DFT results

PBEsol on HSE06 geometries gives Cl incorporated on the C sublattice (ClC) in zinc-blende SiC (3C polytype, charge +2, spin 1/2, about Td symmetry, nucleus: C with 4 Si at 1.86 to 1.89 Å, 4.49 Å from the atom with the most spin, mean of 12 alike) (remark: the cell is far too small for this state) an A_iso(¹³C) of 16.4 MHz, an axial component b of the carbon-13 hyperfine tensor (A∥ = a + 2b) of 0.06 MHz and a Voronoi atomic spin population ρ of 0.003 electrons.
HSE gives a substitutional Cl dopant (ClC) in cubic diamond (C) (charge -2, spin 1/2, about Cs symmetry, nucleus: C with 4 C at 1.48 to 1.56 Å, 1.48 Å from the atom with the most spin, mean of 2 alike) an A_iso(¹³C) of -22.7 MHz, an axial component b of the carbon-13 hyperfine tensor (A∥ = a + 2b) of 0.80 MHz, a Voronoi atomic spin population ρ of -0.002 electrons, a s-orbital spin population in the atom's PAW sphere of -0.004 electrons and a Np↑ − Np↓ in the atom's PAW sphere of -0.016 electrons.